When hexagonal titanium tungsten chromium nitride (TiW<sub>2</sub>CrN<sub>4</sub>) [P-6m2] is calculated with hybrid DFT (HSE06) (remark: doubtful), the largest single-site spin moment (m<sub>max</sub>) is 2.267 μB.